Calculated properties

monoclinic GaAl₄BP₆ (Cm), +1% uniaxial deformation along [010]
functional: PBEsol
calculated smallest direct gap: 0.983 eV

ZnHg4SeTe4 (Imm2)
functional: HSE06
calculated smallest direct gap: 0.159 eV

Ru2Ge3 (R-3c), +0.5% biaxial strain in the (10-10) plane
functional: mTASK
calculated smallest direct gap: 0.459 eV
measured: unstrained Ru2Ge3 (tetragonal high-temperature phase, P-4c2): band gap 0.34 eV (high-temperature phase, gap derived from resistivity, resistivity vs temperature)

chalcopyrite AgInS₂ (I4̄2d), biaxially strained by +2.25% in the (001) plane
functional: PBE0-1/3
calculated smallest direct gap: 2.775 eV
measured: unstrained AgInS2 (chalcopyrite, I-42d): band gap 1.87 eV (300 K)

monoclinic K₂AuAgTe₂ (C2/m)
functional: HSE06
calculated smallest direct gap: 2.074 eV
median energy of the optical transitions: 4.663 eV

C6H8Br4Hg2N2 (P-1)
functional: HSE06+D3(BJ)
calculated smallest direct gap: 3.940 eV
shear modulus (Hill average): 4.83 GPa
Young's modulus (Hill average): 12.63 GPa
Poisson's ratio (Hill average): 0.307

β-FeSi₂, biaxially strained by -1% in the (010) plane
functional: GLLB-SC
calculated smallest direct gap: 1.333 eV
measured: unstrained FeSi2 (β, Cmce): smallest direct gap 0.89 eV (85 K, optical measurements)

trigonal SiC (P3m1), strained +1.5% in shear between [112̄0] and [0001]
functional: r2SCAN
calculated smallest direct gap: 3.249 eV
measured: unstrained SiC (cubic, F-43m): smallest direct gap 6.0 eV (300 K)